First-principles data

| compound | symmetry | case | theory | remark | result |
|---|---|---|---|---|---|
| W7Mo | No. 200 | lead substituting for molybdenum, with 25% lead | DFT (PBEsol) | - | density of states within about 0.4 eV of the Fermi energy 0.563 states/eV per atom |
| ZrPtGe2 | No. 31 | neutral vacant platinum site, 32-atom simulation cell | DFT (PBE) | - | density of states within about 0.4 eV of the Fermi energy 0.380 states/eV per atom |
| tungsten mononitride (WN) | No. 194 | tantalum substituting for tungsten (site 2 of 2), sublattice concentration 1/16 | optB88-vdW | - | density of states within about 0.4 eV of the Fermi energy 0.342 states/eV per atom |
| Ge3C | No. 156 | gallium substituting for germanium (next to 4 Ge), sublattice concentration 1/27 | SCAN | - | density of states within about 0.4 eV of the Fermi energy 0.191 states/eV per atom |
| Al | I4/mmm | - | DFT (PBEsol) | - | density of states within about 0.4 eV of the Fermi energy 0.395 states/eV per atom |
| TaNb3N4 | No. 25 | neutral vacant niobium site (site 2 of 3), 32-atom simulation cell | DFT (PBEsol) | - | density of states within about 0.4 eV of the Fermi energy 0.245 states/eV per atom |
| Hf2V2GeSi | No. 99 | - | WC | - | density of states within about 0.4 eV of the Fermi energy 0.463 states/eV per atom |
| L12 Fe3Pt | No. 221 | manganese substituting for iron, with 16.7% manganese | DFT (PBE) | - | density of states within about 0.4 eV of the Fermi energy 1.190 states/eV per atom; DOS spin polarization near EF -24.84 %; net spin magnetisation per cell 16.68 μB; maximum site-projected spin moment 2.922 μB |
| Fe8CN | No. 225 | - | DFT (PBE) | - | density of states within about 0.4 eV of the Fermi energy 1.077 states/eV per atom; DOS spin polarization near EF -38.91 %; ω_max(Γ) of the simulation cell 700.0 cm-1; maximum site-projected spin moment 2.990 μB; enthalpy of mixing ΔH_mix from the Pm-3m end members Fe4N and Fe4C 11.68 meV atom⁻¹ |
| GaAlNP | Pm | O substituting for N (next to 3 Al and 1 Ga), 1 in 8 | DFT (PBEsol) | - | density of states within about 0.4 eV of the Fermi energy 0.089 states/eV per atom |
| HfTa2Nb3N6 | Pm | neutral C interstitial, 24-atom cell | DFT (LDA) | - | density of states within about 0.4 eV of the Fermi energy 0.242 states/eV per atom |
| Ge3Bi2Te6 | Cm | neutral Te vacancy (site 2 of 6), 33-atom cell | rVV10 | - | density of states within about 0.4 eV of the Fermi energy 0.355 states/eV per atom |
| SnGe6Si3 | No. 160 | neutral tin antisite on the germanium site (site 6 of 6), 30-atom simulation cell | DFT (PBE) | doubtful: it relaxed to a cell whose proportions differ from the given one's by over 8% | density of states within about 0.4 eV of the Fermi energy 0.071 states/eV per atom |
| Hf4TiN5 | No. 166 | neutral vacant nitrogen site (site 2 of 3), 30-atom simulation cell | MS2 | - | density of states within about 0.4 eV of the Fermi energy 0.352 states/eV per atom |
| BeCo | No. 221 | iron substituting for beryllium, sublattice concentration 1/16 | DFT (PBE) | doubtful | density of states within about 0.4 eV of the Fermi energy 0.885 states/eV per atom; DOS spin polarization near EF -27.41 %; net spin magnetisation per cell 7.378 μB; maximum site-projected spin moment 2.120 μB |
| InAlAsSb | No. 160 | selenium substituting for arsenic, sublattice concentration 1/7 | DFT (PBE) | doubtful | density of states within about 0.4 eV of the Fermi energy 0.135 states/eV per atom |